formula; space group; system; method; remark; result
Ca2MnI6; -; Ag-on-Mn substitution (AgMn) in a sheet, 1 in 4; hybrid DFT (HSE06); -; "total spin moment per cell 16 Bohr magnetons; maximum site-projected spin moment 4.725 Bohr magnetons"
monoclinic Rb2AcLaS4; P2/m, #10; As-on-S substitution (AsS) (next to 2 Ac, 1 La and 3 Rb), 1 in 16; r2SCAN+D4; -; "total spin moment per cell 1 Bohr magnetons; maximum site-projected spin moment 0.603 Bohr magnetons"
high-pressure δ-vanadium(V) oxide; -; Re-on-vanadium substitution (Re_{V}), 1 in 8; AM05+U; -; "total spin moment per cell 2 Bohr magnetons; maximum site-projected spin moment 0.912 Bohr magnetons"
monoclinic Mg3Zn5S5Se3; Pm, #6; As-on-Se substitution (AsSe) (site 3 of 3), 1 in 6; LMBJ; doubtful: the moment doesn't fit the electron count, so bands are partly filled on this k-mesh; "total spin moment per cell 0.778 Bohr magnetons; maximum site-projected spin moment 0.259 Bohr magnetons"
β-yttrium pyrosilicate; C2/m, #12; Ag-on-Y substitution (AgY), 25% Ag; DFT (PBEsol); -; "total spin moment per cell 1.999 Bohr magnetons; maximum site-projected spin moment 0.739 Bohr magnetons"
tetragonal magnesium cyanamide (MgCN2); I-42d, #122; B-on-C substitution (BC), 1 in 8; MGGAC; -; "total spin moment per cell 1.008 Bohr magnetons; maximum site-projected spin moment 0.372 Bohr magnetons"
monoclinic titanium trisulfide (TiS3); P21/m, #11; Cr-on-S substitution (CrS) (site 3 of 3), 1 in 24; DFT (r2SCAN); -; "total spin moment per cell 4 Bohr magnetons; maximum site-projected spin moment 3.069 Bohr magnetons"
tetragonal K2TlFeO4; I-4, #82; Pb-on-Fe substitution (PbFe), 1 in 4; LDA+U; not the ground state; "total spin moment per cell 14.08 Bohr magnetons; maximum site-projected spin moment 4.082 Bohr magnetons"
tetragonal Rb2KTeH; P4/mmm, #123; As-on-Te substitution (AsTe), 1 in 8; r2SCAN+D4; -; "total spin moment per cell 1 Bohr magnetons; maximum site-projected spin moment 0.784 Bohr magnetons"
Sr3Fe2O7; I4/mmm; N substituting for O (site 1 of 3), 1 in 28; hybrid DFT (HSE06); -; "total spin moment per cell 31.07 Bohr magnetons; maximum site-projected spin moment 3.643 Bohr magnetons"
monoclinic BeV2O6; C2, #5; neutral Be self-interstitial (Be_{i}), 36-atom cell; DFT (r2SCAN); -; total spin moment per cell 2 Bohr magnetons
orthorhombic GaAl6N7; Imm2, #44; C-on-N substitution (CN) (site 1 of 4), 14.3% C; DFT (PBEsol); doubtful; "total spin moment per cell 0.236 Bohr magnetons; maximum site-projected spin moment 0.056 Bohr magnetons"
monoclinic Mg2GeSiO6; P21/c, #14; neutral missing Ge atom (VGe), 40-atom cell; PBEsol+SOC; -; "total spin moment per cell 4 Bohr magnetons; maximum site-projected spin moment 0.446 Bohr magnetons; largest orbital moment magnitude on any atom 0.003 Bohr magnetons"
rock-salt PbSe; Fm-3m; Ni substituting for Pb, 1 in 16; DFT (PBEsol); doubtful: the moment doesn't fit the electron count, so bands are partly filled on this k-mesh; "total spin moment per cell 1.498 Bohr magnetons; maximum site-projected spin moment 0.857 Bohr magnetons"
tetragonal hafnium germanate (HfGeO4); I41/a, #88; Cu-on-Hf substitution (CuHf), 1 in 8; HLE17; -; "total spin moment per cell 3 Bohr magnetons; maximum site-projected spin moment 0.766 Bohr magnetons"
Ba2TeS4; P21/m; P substituting for S (site 1 of 3), 1 in 16; DFT (LDA); -; "total spin moment per cell 0.990 Bohr magnetons; maximum site-projected spin moment 0.467 Bohr magnetons"
anatase (titania); -; H-on-O substitution (HO), 12.5% H; r2SCAN+rVV10; -; "total spin moment per cell 0.967 Bohr magnetons; maximum site-projected spin moment 0.237 Bohr magnetons"
In7P6As; R3m; Pb substituting for In (site 2 of 7), 1 in 21; DFT (PBEsol); doubtful; "total spin moment per cell 0.105 Bohr magnetons; maximum site-projected spin moment 0.014 Bohr magnetons"
orthorhombic InAlN2; Pmn21, #31; neutral N self-interstitial (N_{i}), 32-atom cell; DFT (LDA); -; "total spin moment per cell 1 Bohr magnetons; maximum site-projected spin moment 0.588 Bohr magnetons"
wurtzite-stannite Cu2HgSiS4; -; Ti-on-Hg substitution (TiHg), 1 in 4; optB88-vdW; -; "total spin moment per cell 1.926 Bohr magnetons; maximum site-projected spin moment 1.663 Bohr magnetons"
rhombohedral Sc6ReO12; R-3, #148; neutral missing O atom (VO) (3-fold site), 38-atom cell; rMS-RPBEl; -; "total spin moment per cell 4 Bohr magnetons; maximum site-projected spin moment 1.588 Bohr magnetons"
Ba3V2O8; R-3m; Rb substituting for Ba (6-fold site), 1 in 6; vdW-DF-C09; -; "total spin moment per cell 1 Bohr magnetons; maximum site-projected spin moment 0.288 Bohr magnetons"
tetragonal SrHfO3; I4/mcm; Co substituting for Hf, 1 in 6; TASK; doubtful: the moment doesn't fit the electron count, so bands are partly filled on this k-mesh; "total spin moment per cell 4.875 Bohr magnetons; maximum site-projected spin moment 3.390 Bohr magnetons"
Al4N3P; Cmc21; C substituting for N (site 1 of 2), 1 in 18; DFT (LDA); -; "total spin moment per cell 0.995 Bohr magnetons; maximum site-projected spin moment 0.374 Bohr magnetons"
monoclinic C6NH6Br3; P21/m, #11; S-on-Br substitution (SBr) (site 1 of 3), 1 in 6; r2SCAN+rVV10; -; "total spin moment per cell 1 Bohr magnetons; maximum site-projected spin moment 0.377 Bohr magnetons"
Pt2SSe2Te; P21; P substituting for Se (next to 2 Pt and 1 Te), 12.5% P; rVV10; doubtful; "total spin moment per cell 0.000 Bohr magnetons; maximum site-projected spin moment 0.000 Bohr magnetons"
tetragonal Hf2TiSiO8; I-4m2, #119; Sc-on-Ti substitution (ScTi), 1 in 4; DFT (PBEsol); doubtful: the moment doesn't fit the electron count, so bands are partly filled on this k-mesh; "total spin moment per cell 0.707 Bohr magnetons; maximum site-projected spin moment 0.035 Bohr magnetons"
FrRb3Te2; P-4m2; I substituting for Te, 1 in 8; DFT (r2SCAN); doubtful; "total spin moment per cell 0.246 Bohr magnetons; maximum site-projected spin moment 0.008 Bohr magnetons"
ScInMn2O6; R3; Ga substituting for In, 1 in 4; GAM; -; "total spin moment per cell 32 Bohr magnetons; maximum site-projected spin moment 4.251 Bohr magnetons"
orthorhombic Rb2RhCo2S4; Fmmm, #69; Ir-on-Co substitution (IrCo), 1 in 8; DFT (PBEsol); -; "total spin moment per cell 10 Bohr magnetons; maximum site-projected spin moment 1.071 Bohr magnetons"
LiZrCoGe; F-43m; neutral Co vacancy, 32-atom cell; DFT (LDA); doubtful; "total spin moment per cell 0.000 Bohr magnetons; maximum site-projected spin moment 0.000 Bohr magnetons"
tetragonal Np2Se5; P42/nmc, #137; Sb-on-Se substitution (SbSe) (4-fold site), 5% Sb; HISS; -; "total spin moment per cell 27 Bohr magnetons; maximum site-projected spin moment 3.564 Bohr magnetons"